First-principles data

At the SevenNet-l3i5 (machine-learned potential) level, tetragonal Sr2Pd4ZnSi3 (space group P-4m2) shows a single-crystal elastic constant C44 of 29.05 GPa and a polycrystalline Poisson's ratio ν (Hill average) of 0.384.
According to DFT (r2SCAN), monoclinic Ti3RhCo5Ir3 (space group P2/m) has a Θ_D (elastic) of 480.7 K.
At the DFT (PBEsol) level, Pb5TeSe4 (space group P-1) shows a cell volume per atom of 29.3 Å³ per atom.
According to DFT-LDA, a (11-20) slab of rhombohedral ordered GeSe0.5Te0.5 (space group R3m) (8.2 Å slab) (remark: doubtful: it includes the strain energy of another functional's geometry) has a surface energy per unit area of 0.44 J/m².
At the DFT (r2SCAN) level, a (0001) film of Ag4Cu (approx. thickness: 11 Å, orientation: {111} (parent cubic basis)) shows a density of states N(E) averaged over approximately E_F ± 0.2 eV of 0.265 states/eV per atom.
According to r2SCAN+SOC, Pt substituting for Ti in 211 MAX phase Ti2AlC (with 25% platinum) has a density of states N(E) averaged over approximately E_F ± 0.4 eV of 0.470 states/eV per atom.
According to DFT-LDA, monoclinic SnTaVS6 (space group Cm) has a density of states N(E) averaged over approximately E_F ± 0.2 eV of 0.495 states/eV per atom, a DOS spin polarization near E_F of 45.86 % and a largest atomic spin magnetic moment of 1.238 μB.
At the DFT (r2SCAN) level, tetragonal BaSr3Pd (space group I4mm) shows a density of states N(E) averaged over approximately E_F ± 0.2 eV of 0.664 states/eV per atom.